DFT results

| crystal | symmetry | functional | result |
|---|---|---|---|
| triclinic Tl₂Mo₂O₇ | #2 | DFT (r2SCAN) | occupation n_6s per Tl atom 1.9; barycentre of the filled part of the Tl 6s band referenced to the valence band edge Ev -2.37 eV; occupation n_6p per Tl atom 0.5; barycentre of the filled part of the Tl 6p band referenced to the valence band edge Ev -3.23 eV; occupation n_4d per Mo atom 3.4; barycentre of the filled part of the Mo 4d band referenced to the valence band edge Ev -4.27 eV |
| rhombohedral YSc₂MgGa₄ | #166 | DFT (r2SCAN) | occupation n_4p per Ga atom 2.4; occupied Ga 4p band center relative to the Fermi level -2.61 eV |
| La12Ni6Sb | Im-3 | DFT (r2SCAN) | occupation n_5d per La atom 2.3; occupied La 5d band center relative to the Fermi level -1.65 eV; occupation n_4f per La atom 0.2; occupied La 4f band center relative to the Fermi level -1.48 eV; occupation n_3d per Ni atom 8.8; occupied Ni 3d band center relative to the Fermi level -2.14 eV |
| glaserite-type K₃YV₂O₈ | - | DFT (r2SCAN) | occupation n_2p per O atom 4.9; barycentre of the filled part of the O 2p band referenced to the valence band edge Ev -1.68 eV |